With PET-OMat-S (machine-learned potential), we obtain for Y2Rh2In in Immm (remark: without LO-TO splitting) a highest zone-center phonon frequency of 187 cm-1. With DFT (PBEsol), we obtain for double perovskite NaLa$_2$TaO$_6$ (-2.4% biaxial strain in the (010) plane) (remark: without LO-TO splitting) a highest zone-center phonon frequency of 734 cm-1. Calculations on Nb2AlC in R3m with DFT (PBEsol) (remark: without LO-TO splitting) yield a highest zone-center phonon frequency of 653 cm-1. Calculations on LiBiF$_6$ in P312 with HSE06 hybrid DFT (remark: without LO-TO splitting) yield a highest zone-center phonon frequency of 578 cm-1. With DFT (PBEsol), we obtain for Si3Ge5 in Amm2 (remark: without LO-TO splitting) a highest zone-center phonon frequency of 458 cm-1. Calculations on WSe$_4$ in P4/mcc with DFT (PBEsol) (remark: without LO-TO splitting) yield a highest zone-center phonon frequency of 224 cm-1. With r2SCAN meta-GGA, we obtain for HfZrO$_4$ in Pmn2$_1$ (+3% uniaxial strain along [100]) (remark: without LO-TO splitting) a highest zone-center phonon frequency of 693 cm-1. Calculations on rock-salt TaC (-1.5% biaxial strain in the (110) plane) with DFT (PBEsol) (remark: without LO-TO splitting) yield a highest zone-center phonon frequency of 613 cm-1. With r2SCAN meta-GGA, we obtain for InAl$_5$AsSb$_5$ in P3m1 (remark: without LO-TO splitting) a highest zone-center phonon frequency of 360 cm-1. With HSE06 hybrid DFT, we obtain for 211 MAX phase V$_2$AlC (-3% uniaxial strain along [11-20], other dimensions held) (remark: without LO-TO splitting) a highest zone-center phonon frequency of 754 cm-1. With DFT (PBEsol), we obtain for SrRhGa in P4/nmm (+1.5% biaxial strain in the (001) plane) (remark: without LO-TO splitting) a highest zone-center phonon frequency of 223 cm-1. Calculations on Pt4Ni6LiAu in I4/mmm with MACE-MPA-0 (machine-learned potential) (remark: without LO-TO splitting) yield a highest zone-center phonon frequency of 378 cm-1.